First-principles data

When Be1 Cu1 Ga1 Se4 Zn1 (I-4) is calculated with PBE0, the ΔE_mix vs. I-42m Be2CuGaSe4 and I-42m Zn2CuGaSe4 is -3.224 meV per atom.